DFT results

PBEsol on rescaled r²SCAN geometries predicts that O trapped at a vacancy of Ti in Ti2AlN (P63/mmc) (remark: not checked against measurements) has a log10 of the vacancies per host atom needed to trap half of the O (100 °C) of -2.3, a log10 of the vacancies per host atom needed to trap half of the O (400 °C) of -1.5 and a log10 of the vacancies per host atom needed to trap half of the O (800 °C) of -1.1.